Compound, Functional, Remark, Result
P42/mnm GeO2(101) on P-3c1 Mg4Ta2O9(0001), r2SCAN+rVV10, -, ideal work of separation 0.871 J/m^2; shortest interatomic distance across the interface 2.04 angstrom; interface dipole Δ 0.121 eV
Pm-3m RbMnF3(111) on P63/mmc MoTe2(0001), r2SCAN+rVV10, -, ideal work of separation 0.308 J/m^2; shortest interatomic distance across the interface 2.95 angstrom; interface dipole Δ 0.432 eV
orthorhombic TiSi (001) grown on hexagonal Co (0001), r2SCAN+rVV10, -, ideal work of separation 3.43 J/m^2; shortest interatomic distance across the interface 2.23 angstrom; contact potential difference Φ(film) − Φ(substrate) -1.11 eV
orthorhombic NiB (010) grown on cubic GeTe (100), r2SCAN+rVV10, this method failed a lab check: work of separation, ideal work of separation 1.37 J/m^2